Task: estimate the r2SCAN result for Br5 Cl1 Cs2 Ge1 [I4mm, No. 107].
Answer: lowest optical phonon at the zone centre (negative if imaginary) 38.74 cm⁻¹

Q: What does HSE06 give for Ge1 Mg2 N4 Si1 [Pc, No. 7]?
A: The calculated band gap is 4.9 eV.

Q: What does PBEsol give for B2 Ba2 Mg1 O6 [C2/m, No. 12]?
A: The mean distance from the Ba site to its 9 nearest neighbours is 2.795 Å.

Q: What does LDA give for HfZrMn4 intermetallic [F-43m, No. 216]?
A: The density of states within about 0.2 eV of the Fermi level is 1.276 states/eV per atom, the spin polarisation near the Fermi level is 23.51 % and the largest spin moment on one atom is 0.593 μB.

Q: What does rVV10 give for B7 N1 Sb6 [R3, No. 146]?
A: The calculated smallest direct gap is 1.768 eV.

Task: estimate the PET-OMat-S (machine-learned potential) result for Mg3 S1 Te3 Zn1 [R3m, No. 160].
Answer: volume 30 Å³/atom

Q: What does PET-OMat-S (machine-learned potential) give for TiNiCuAl [P63mc]?
A: The shear modulus (Hill average) is 60.09 GPa, the Young's modulus (Hill average) is 157.5 GPa, the elastic constant C11 is 232.1 GPa, the elastic constant C12 is 103.7 GPa, the elastic constant C13 is 82.10 GPa and the elastic constant C33 is 244.7 GPa.

Task: estimate the vdW-DF3-opt2 result for Ge4 Mo1 Si4 W1 Zr2 [C222, No. 21].
Answer: density of states within about 0.4 eV of the Fermi level 0.316 states/eV per atom

Q: What does HSE06 give for Nb2Ni intermetallic [Fmmm, No. 69]?
A: The volume is 15 Å³/atom.

Task: estimate the MN15-L result for Ge1 Hf1 O3 [P2_1/m, No. 11].
Answer: mean electron mass 0.89 m_e

Task: estimate the TASK result for Cu3VS3Se [R3m].
Answer: calculated band gap 1.2 eV

Q: What does PBEsol give for CdRhPdZn intermetallic [F-43m, No. 216]?
A: The lowest optical phonon at the zone centre (negative if imaginary) is 152.9 cm⁻¹.

Task: estimate the Stillinger-Weber (force field) result for Cd4 S3 Se2 Zn1 [Imm2, No. 44].
Answer: lowest optical phonon at the zone centre (negative if imaginary) 67.65 cm⁻¹

Q: What does rVV10 give for Zr2VS2Se4 [P3m1]?
A: The volume is 23 Å³/atom.

Q: What does HSE06 give for the molybdenum gallium antimonide Mo6GaSb [Pm-3, No. 200]?
A: The calculated band gap is 0.0 eV.

Task: estimate the HSEsol result for BaNiZn intermetallic [P-6m2, No. 187].
Answer: calculated band gap 0.0 eV

Q: What does HSE06 give for CaMgAgLa intermetallic [F-43m, No. 216]?
A: The density of states within about 0.2 eV of the Fermi level is 0.661 states/eV per atom, the mean Fermi velocity is 4.129 10⁵ m/s, the shear modulus (Hill average) is 18.47 GPa, the Young's modulus (Hill average) is 47.25 GPa, the elastic constant C11 is 54.48 GPa and the elastic constant C12 is 26.32 GPa.

Task: estimate the RPA@r2SCAN result for Cd1 K2 S4 Si1 [I-42m, No. 121].
Answer: energy of formation -1.2 eV/atom

Q: What does HSE06 give for the rubidium thallium chloride Rb3TlCl4 [I4/mmm, No. 139] (-1.5% equibiaxial strain in (100))?
A: The calculated smallest direct gap is 4.736 eV.

Q: What does v2-sregTM give for the lead germanide PbGe [Cm, No. 8] (lattice fixed to that of SnGe)?
A: The density of states within about 0.2 eV of the Fermi level is 0.347 states/eV per atom.

Q: What does r2SCAN give for the calcium silver gold arsenide Ca4Ag3AuAs4 [Imm2, No. 44] (lattice fixed to that of Ca4Ag3AuP4) (remark: without LO-TO splitting)?
A: The top optical phonon is 255 cm-1.

Q: What does HSE06 give for the cobalt platinum nitride Co3PtN [Pm-3m, No. 221] (+1% equibiaxial strain in (001)) (remark: without LO-TO splitting)?
A: The top optical phonon is 620 cm-1.

Task: estimate the HSE06+D3(BJ) result for the vanadium selenide VSe2 [P6_3/mmc, No. 194] (lattice fixed to that of VS2).
Answer: calculated band gap 0.0 eV

Task: estimate the r2SCAN result for Ti5InAl4 [P4/mmm].
Answer: resistivity from phonons at 300 K (in the basal plane) 14.85 μΩ cm, resistivity from phonons at 300 K (along c) 65.85 μΩ cm, electron-phonon coupling constant λ 0.370 and electrons' mean free path at 300 K 6.098 nm